- bare Ru(0001), RuO4 adsorbed on a full inhibitor layer of thiophene (bound by thiophene → C4H4S*; 2.5 per nm²), less one molecule per cell,, 1.57 nm² cell: transition-state theory on r²SCAN+rVV10 (remark: not checked against measurements; with estimated vibrations) Arrhenius activation energy of molecular desorption (250 °C) 3.95 eV, log10 of the prefactor of molecular desorption in s⁻¹ (250 °C) 17.7, log10 of the rate constant of molecular desorption in s⁻¹ (150 °C) -29.4, log10 of the rate constant of molecular desorption in s⁻¹ (250 °C) -20.3, log10 of the rate constant of molecular desorption in s⁻¹ (350 °C) -14.2
- α-cristobalite SiO$_2$(101) with a single-silanol density of 4.9 nm⁻², band of the Hf-O stretch of OH bonded to Hf (the lower in wavenumber of 2 such; one mode per cell) at the reacting site after the step Hf-O-H* + SiCl4 → Hf-O-SiCl3* + HCl (earlier: HfCl4 binds at O-H and loses Cl as HCl, then H2O replaces the grafted group's Cl with OH, releasing HCl (three times)), cell covering 1.6 square nanometres: rev-vdW-DF2 (remark: such values missed their lab check in r2SCAN+rVV10; the product may have lower forms) harmonic wavenumber 545 cm-1